Computed values

hexagonal close-packed titanium, (0001) surface plane, d_slab = 9.3 Å by MACE-MPA-0 (machine-learned potential) → surface energy 1.87 J/m²; vs observed: Ti (P63/mmc): mean surface energy = 1.7 J/m²
beta-iron tetraphosphide (No. 15), (0 0 1) surface plane, d_slab = 8.2 Å by GGA-PBEsol (remark: doubtful) → surface energy 1.09 J/m²
monoclinic GeSiN2O (No. 9), (0 1 0) surface plane, d_slab = 5.7 Å by PBE+D3(BJ) (remark: doubtful: it includes the strain energy of another functional's geometry) → surface energy 1.95 J/m²
PtPdGeSi (Pmn21), (100) surface, 8.9 Å film by GGA-PBE (remark: doubtful: it includes the strain energy of another functional's geometry) → surface energy 1.41 J/m²
tetragonal RuNiAl2 (No. 123), (1 1 0) surface plane, d_slab = 10.5 Å by r²SCAN → surface energy 2.15 J/m²
MnFe2Ni3 (Pmmm), (110) surface, 4.0 Å film by GGA-PBEsol → surface energy 2.39 J/m²
InSb (indium(III) antimonide), (1 1 0) surface plane, d_slab = 11.5 Å by PET-OMat-S (machine-learned potential) → surface energy 0.35 J/m²
orthorhombic Ba3P4 (No. 43), (0 1 0) surface plane, d_slab = 13.8 Å by PBE+D4 (remark: doubtful: it includes the strain energy of another functional's geometry) → surface energy 0.58 J/m²